Calculated properties

We ran r2SCAN on In2Ga4AlP7 in Imm2 (+2% uniaxial strain along [100]) and found that its lattice parameter a is 4.019 Å, its b-axis length is 3.941 Å, its c-axis length is 38.90 Å, its mass density is 4.056 g cm⁻³, its mean nearest-neighbor separation is 2.411 Å and its shortest center-to-vertex distance in the Ga coordination polyhedron is 2.381 Å.

When Ge3C in R3m (-2.25% [11-20] uniaxial strain) is calculated with SCAN, the density of states N(E) averaged over approximately E_F ± 0.2 eV is 0.133 states/eV per atom.

We ran PBEsol on NaH3N3C3O3Cl in R3m (biaxial ε_∥ = -2.25%, (0001) plane) and found that its volume per atom is 14 Å^3/atom.

When WTa in Cmmm is calculated with PBEsol, the density of states N(E) averaged over approximately E_F ± 0.2 eV is 0.728 states/eV per atom, the Fermi velocity averaged over the Fermi surface is 6.593 10⁵ m/s, the VRH shear modulus G is 81.61 GPa, the E_Hill is 221.9 GPa, the ν_VRH is 0.360 and the longitudinal wave velocity of the polycrystalline aggregate is 4.506 km/s.

We ran HSE06 on Li2KSb in Fm-3m and found that its calculated direct gap E_g,dir is 2.386 eV, its directionally averaged hole effective mass (harmonic mean) is 0.250 mₑ, its VRH shear modulus G is 13.23 GPa, its E_Hill is 34.06 GPa, its c11 is 59.94 GPa and its c12 is 9.97 GPa.

We ran PBEsol on Al2GaN3 in I-4m2 (biaxial ε_∥ = -3%, (001) plane) and found that its energy relative to the unstrained structure is 17.71 meV/atom and its average in-plane stress (tensile positive) is -9.058 GPa.

When Al3GaN3As in P3m1 (biaxial ε_∥ = -2.4%, (0001) plane) is calculated with r2SCAN, the volume per atom is 13 Å^3/atom.

We ran HSE06 on AgLaTe in P4/nmm and found that its calculated electronic band gap is 0.0 eV.

When InPd5 in P-6m2 is calculated with PBEsol (remark: without LO-TO splitting), the highest phonon wavenumber at q = 0 (without LO–TO splitting) is 227 1/cm.

We ran r2SCAN on MgCsRbBrCl3 in I4mm (biaxial ε_∥ = +3%, (001) plane) and found that its wavenumber of the lowest-lying optical phonon at the Brillouin zone centre (negative if imaginary) is 46.57 1/cm.

We ran TM on AuNiTe2 in R-3m and found that its density of states N(E) averaged over approximately E_F ± 0.2 eV is 0.625 states/eV per atom and its Fermi velocity averaged over the Fermi surface is 6.606 10⁵ m/s.

When In3NPSb in Cm is calculated with HSE06, the calculated electronic band gap is 0.0 eV.

When InSc2CuN in P4/mmm is calculated with r2SCAN (remark: without LO-TO splitting), the highest phonon wavenumber at q = 0 (without LO–TO splitting) is 460 1/cm.

We ran RS-DDH on Sc2S3 in R-3c (biaxial ε_∥ = +1.6%, (11-20) plane) and found that its calculated direct gap E_g,dir is 2.710 eV. Measurements on unstrained Sc2S3 (Fddd) find a band gap of 2.8 eV.

When Sn3Ni2Cu4Sb3 in R32 (biaxial ε_∥ = +2%, (11-20) plane) is calculated with LDA, the density of states N(E) averaged over approximately E_F ± 0.4 eV is 0.402 states/eV per atom and the average in-plane stress (tensile positive) is 2.939 GPa.

When ordered Rb0.5Na0.5Br in R-3m is calculated with HSE06, the volume per atom is 34 Å^3/atom.

We ran rVV10 on alpha-PbO in P4/nmm (biaxial ε_∥ = +1.5%, (110) plane) and found that its wavenumber of the lowest-lying optical phonon at the Brillouin zone centre (negative if imaginary) is 78.17 1/cm.

When ZrBi2SrO6 in R3 (4 GPa) is calculated with r2SCAN, the static relative permittivity is 36.

When MoV4C4 in I4/m is calculated with PET-MAD-S 1.6 (machine-learned potential), the c11 is -92.11 GPa, the c12 is -377.0 GPa, the c13 is 53.16 GPa, the c33 is 431.1 GPa and the c44 is 100.8 GPa.

When Al3Gd2LaTe6 in P1 is calculated with HSE06, the net magnetization is 1.2 μB/atom.

We ran LDA on GaAl3AsSb3 in R3m (-1.5% uniaxial strain along [1-100]) (remark: doubtful: the gap is so narrow that the bands may be crossed or inverted) and found that its calculated direct gap E_g,dir is 0.125 eV.

We ran PET-MAD-S 1.6 (machine-learned potential) on Hf2TiCN in R3m and found that its volume per atom is 13 Å^3/atom.

When ordered InSeBr0.5I0.5 in Cm is calculated with LDA+SOC (remark: doubtful: it includes the strain energy of another functional's geometry), the ΔE_f is -0.7 eV per atom.

When Sc4HfTiIr6 in C2/m (+1% biaxial strain in the (100) plane) is calculated with r2SCAN (remark: without LO-TO splitting), the highest phonon wavenumber at q = 0 (without LO–TO splitting) is 291 1/cm.

When ZrCu2Sr2Se5 in C2/m is calculated with PBEsol, the volume per atom is 22 Å^3/atom.

When B5N4As in I-4 is calculated with HSE06, the calculated direct gap E_g,dir is 4.614 eV and the directionally averaged hole effective mass (harmonic mean) is 0.571 mₑ.

When Ga2Se3S2 in Cm is calculated with LDA, the directionally averaged hole effective mass (harmonic mean) is 0.300 mₑ and the maximum phonon frequency at Γ (simulation cell) is 346.1 1/cm.

We ran r2SCAN on V2TaN3 in P4/mmm and found that its ΔE_f is -0.7 eV per atom.

We ran r2SCAN+rVV10 on ordered CdSnS1.5Te0.5 in Amm2 (lattice fixed to that of Pb2Sn2S3Te) and found that its density of states N(E) averaged over approximately E_F ± 0.2 eV is 0.077 states/eV per atom.

We ran TM on LaIrAs2 in R-3m and found that its ΔE_f is -1.0 eV per atom.

When ZnMg6O7 in R-3m is calculated with PET-MAD-S 1.6 (machine-learned potential), the bulk modulus B_0 is 163 GPa.

We ran r2SCAN on NbHfC in Fmmm and found that its λ is 0.572 and its electron mean free path λ (300 K) is 5.826 nm.